Simulation summary

With LDA on rescaled PBEsol geometries, we obtain for a kink in the [1-11]-oriented step on the (110) surface of Mo (molybdenum) (space group Im-3m, cubic) (unreconstructed vicinal surfaces (17 14 -5) (kink separation 11.7 Å, terrace width 9.1 Å) and (15 10 -3) (kink separation 9.9 Å, terrace width 8.7 Å), mean of the step's two kinds of kink) (remark: the same calculation in r2SCAN+rVV10 missed its lab check) an inverse linear density of thermal kinks estimated at 25 °C with no kink–kink interaction of 32000 nm and an inverse linear density of thermal kinks estimated at 200 °C with no kink–kink interaction of 330 nm.

With r2SCAN+rVV10, we obtain for a shorted capacitor of wurtzite Ga0.67Sc0.33N (0001) between Ti-ended TiB2(0001) electrodes (8 cation planes thick, ordered alloy with zigzag chains of the rarer cation, AlB2-type TiB2 strained to fit the film, single domain, at the interface that the polarization points away from) (remark: not checked against measurements; the electrode is strained by up to 5.3%; an interface reacted) an interface distance d from the film's terminal cations to the electrode's first atomic layer of 2.44 Å, an out-of-plane buckling of the electrode's atomic layer adjacent to the film of 0.07 Å, a net charge of the nearer electrode half by Bader partitioning, normalised to interface area of 10.22 e/nm², an average Bader charge of the film's outermost N atoms of -1.68 e and a maximum N–cation rumpling at the film's termination (positive for N outward) of 1.17 Å.

With HSE06, we obtain for Si on Y's site in cubic Y2O3 (space group Ia-3) (on the Y site with 6 O neighbours at a mean 2.28 Å, net spin 0 μB at charge +1 and 1 μB at charge 0) (remark: one charge is never the lowest (negative U); such values missed their lab check) an energy released on relaxing charge state +1 from the equilibrium geometry of charge state 0 to its own of 1.16 eV, a dimensionless Huang–Rhys coupling constant S for the defect relaxing in charge state +1 from its charge 0 geometry of 30, an effective phonon energy ħΩ in charge state +1, along the +1/0 configuration coordinate of 33 meV, an energy released on relaxing charge state 0 from the equilibrium geometry of charge state +1 to its own of 0.92 eV, a dimensionless Huang–Rhys coupling constant S for the defect relaxing in charge state 0 from its charge +1 geometry of 23 and an effective phonon energy ħΩ in charge state 0, along the +1/0 configuration coordinate of 32 meV.

Calculations on He diffusing interstitially in ZrSi$_2$ (zirconium disilicide) (space group Cmcm, orthorhombic) (slowest axis ∥ [010]) with PBEsol + harmonic transition-state theory on rescaled r2SCAN geometries and vibrations (remark: not checked against measurements; most of the impurity would be trapped at vacancies, so a measured diffusivity would be lower; reaching this path from the most stable site may cost more) yield a log10 of the diffusion coefficient in m²/s at 100 °C of -31.8, a log10 of the diffusion coefficient in m²/s at 400 °C of -20.0, a log10 of the diffusion coefficient in m²/s at 800 °C of -14.6, a diffusion E$_a$ (local Arrhenius slope, 400 °C) of 1.95 eV and a base-10 logarithm of the Arrhenius prefactor for diffusion in m²/s at 400 °C of -5.4.

With r2SCAN, we obtain for a Ga atom (bonded to 4 O; 3.98 Å from the defect) at an O vacancy with one H 2.1 Å away (charge +1; as H on metal; the missing O was bonded to 3 Ga; the metals nearest to the vacant site are Ga at 1.9 Å, Ga at 2.2 Å, Ga at 2.4 Å, Zn at 2.6 Å and Zn at 2.7 Å) in amorphous gallium zinc oxide with an atomic Ga:Zn ratio of 1:2 (remark: not checked against measurements; a learned potential made the glass; without the cell's charged background, about 0.2 eV higher per unit of positive charge; with the core hole its sign may differ) an initial-state Ga 1s core-level binding energy shift relative to the Ga average in the defect-free film of 0.33 eV and a change in the atom's initial-state Ga 1s binding energy on introducing the defect of -0.17 eV.

Calculations on a Co interstitial defect ($\mathrm{Co_{i}}$) in 4H-silicon carbide (space group P6$_3$mc, hexagonal) (4H polytype, charge -1, atom: C with 4 Si at 1.87 to 1.89 Å, 4.8 Å from the defect) with r2SCAN ΔSCF (remark: such values missed their lab check) yield a C 1s core-level shift relative to the same site in the perfect crystal of -0.38 eV, a ΔE$_B$(C 1s) relative to the perfect-crystal C site average of -0.35 eV, a C 1s initial-state CLS vs. the equivalent site in defect-free bulk of -0.38 eV and a final-state term of the C 1s CLS (referenced to the equivalent site in the defect-free bulk) of 0.00 eV.

With PBEsol, we obtain for the band of the N-H stretch of hydrogen-bonded NH2 bonded to Hf and Si (one mode per cell) at the reacting site before the step N-HfCl3* + NH3 → N-HfCl2(NH2)* + HCl (earlier: HfCl4 binds at N-H and loses Cl as HCl) on β-Si$_3$N$_4$(0001) functionalized with NH$_2$ at 6.0/nm² and NH at 6.0/nm² (1.5 nm² surface cell) (remark: not checked against measurements; rough, from few k-points) an IR intensity per cell summed over both in-plane directions of 170 km/mol.

With HSE06 on r2SCAN+rVV10 geometries, we obtain for Mg/Ta co-substituted Hf$_{0.5}$Zr$_{0.5}$O$_2$ (monoclinic, P21/c) with cation fractions of 6.25% and 12.5%, respectively (cell and ions relaxed to zero stress, single Hf$_{13}$Zr$_{13}$Ta$_4$Mg$_2$O$_{64}$ SQS cell) (remark: not checked against measurements) an offset of the highest occupied level from that of the polar Pca2_1 phase, aligned at the anions of -0.14 eV and a conduction band edge relative to that of the polar Pca21 phase, with levels aligned at the anions of -0.07 eV.